Computed values

When HgBa<sub>2</sub>O<sub>2</sub>Cl<sub>2</sub> (No. 12) is calculated with r2SCAN-L, the volume is 24.7 Å³/atom. We ran DFT-LDA on GaCu<sub>4</sub>Sc (No. 65) and found that its volume is 13.5 Å³/atom. We ran r2SCAN meta-GGA on Fe4CoNi (P2/m) and found that its volume is 11.6 Å³/atom. We ran PET-OMAD-S (machine-learned potential) on HgMg<sub>3</sub>Te<sub>4</sub> (No. 215) (at 2 GPa) and found that its volume is 32.0 Å³/atom. When InAlLa<sub>2</sub>O<sub>6</sub> (No. 148) is calculated with GGA-PBEsol, the volume is 12.3 Å³/atom. We ran GGA-PBEsol on PbNa<sub>2</sub>K<sub>2</sub>O<sub>4</sub> (No. 12) and found that its volume is 16.9 Å³/atom. When Sn<sub>3</sub>GeO<sub>8</sub> (No. 148) is calculated with SOGGA, the volume is 10.5 Å³/atom. We ran GFN1-xTB (tight binding) on In<sub>3</sub>PAs<sub>2</sub> (No. 44) and found that its volume is 27.5 Å³/atom. We ran revTPSS on SnTiHfO<sub>6</sub> (No. 149) and found that its volume is 11.6 Å³/atom. When GaBAsSb (No. 25) (at 1.5 GPa) is calculated with PET-MAD-S 1.6 (machine-learned potential), the volume is 20.0 Å³/atom. When Zn<sub>3</sub>Cd<sub>2</sub>Te<sub>5</sub> (No. 119) is calculated with rVV10, the volume is 32.4 Å³/atom. We ran PET-OMAD-S (machine-learned potential) on LiAlSe2 (I4/mcm) and found that its volume is 20.4 Å³/atom. When InLa (No. 63) is calculated with SG4, the volume is 31.7 Å³/atom. When Al<sub>4</sub>P<sub>3</sub>As (No. 156) is calculated with rev-vdW-DF2, the volume is 21.4 Å³/atom. When Al<sub>3</sub>Ga<sub>3</sub>P<sub>2</sub>As<sub>4</sub> (No. 156) is calculated with DFT-LDA, the volume is 21.4 Å³/atom. We ran PET-OMAD-S (machine-learned potential) on ZrHf<sub>2</sub>S<sub>6</sub> (No. 8) (+2% uniaxial strain along [100]) and found that its volume is 21.8 Å³/atom.